First-principles data

Formula	Space group	Method	Magnetic moment [μB per atom]
trigonal Nb2LiKO6	P-3, no. 147	r2SCAN+rVV10	0.00
orthorhombic FeK3As2	Ibam, no. 72	r2SCAN meta-GGA	0.00
trigonal BiYI6	P312, no. 149	r2SCAN+D4	0.00
K4Au7Ge2	R-3m	DFT (PBE)	0.00
tetragonal PdMg4	P4/nbm, no. 125	DFT (PBE)	0.00
CuZn2AlPo4	I-42m	r2SCAN+rVV10	0.00
orthorhombic aluminum selenide	Cmc21, no. 36	HSEsol	0.00
Au4HgPbP4	P21/m	r2SCAN+rVV10	0.00